Calculated properties

1. trigonal Y3Pd2Zn intermetallic (P-3m1), (10-10)-oriented surface, 12.8 Å film: r²SCAN+rVV10 near-Fermi-level density of states (DOS, window half-width ≈ 0.2 eV) 0.629 states/eV per atom
2. monoclinic In3GaAl2P6 (indium gallium aluminum phosphide) (Cm), neutral P_Al center (site 2 of 2), 36-atom cell: N12-SX calculated largest energy gap near the Fermi level 0.805 eV, calculated gap between the highest occupied and lowest unoccupied levels 0.731 eV
3. hcp Ni (P63/mmc), (10-11) surface, 5.6 Å film: TASK work function 4.49 eV; vs measured: Ni (phase not stated): work function = 5.15 eV (thermionic)
4. FeW3B4 (Pc): DFT (r2SCAN) net spin moment 0.32 Bohr magnetons per atom